At the r²SCAN level, Y₄C₂BiS (space group P6̄m2) shows a bulk modulus B of 95 GPa.
According to r²SCAN, CaSiF₆·2H₂O (space group P2₁/c) has a bulk modulus B of 44 GPa.
At the r²SCAN level, Sr2Ni4AlGe3 (space group P-4m2) shows a bulk modulus B of 92 GPa.
At the r²SCAN level, Sc7Pt2Se2 (space group Imm2) shows a bulk modulus B of 90 GPa.